HSE06@PBE predicts that GeSi2N4 (#160) (at 8 GPa) has a calculated band gap of 4.0 eV.
GFN1-xTB (tight binding) predicts that 2H-silicon carbide (#186) (+1.2% uniaxial strain along [1-100]) has a calculated smallest valence-to-conduction band gap at the same k-point of 4.195 eV. Measurements on unstrained SiC (cubic, F-43m) find a smallest direct gap of 6.0 eV (300 K).
LAK gives AuN2 (#69) (on the lattice of AuO2) a calculated band gap of 0.0 eV.
PBEsol predicts that Y2ZrO5 (C2/c) (+2.25% biaxial strain in the (001) plane) has a maximum first-shell bond length around zirconium of 2.155 Å and an ε_⊥ (normal to the (001) plane) of -2.349 %.
LDA gives a 2D form of VWSe4 (on the lattice of MoWSe4) a calculated band gap of 0.0 eV.
PBE predicts that Er3NiGaS7 (P63) (remark: 4f levels left out) has a calculated band gap on the k-point mesh, which may exceed the true gap (0 if below 0.1 eV) of 0.82 eV.
PBEsol predicts that LuTaO4 (P-4m2) (at 3 GPa) has a volume change of -1.455 %.
vdW-DF-cx gives LaIBr (#187) (remark: doubtful) an electronic density of states near the Fermi level (within about 0.4 eV) of 0.860 states/eV per atom.